Calculated properties

MgCd2Zn3O6 (space group P31m); WC (remark: doubtful: it includes the strain energy of another functional's geometry); mixing energy relative to CdZnO2 and MgZnO2 in the P3m1 structure: -6.790 meV per atom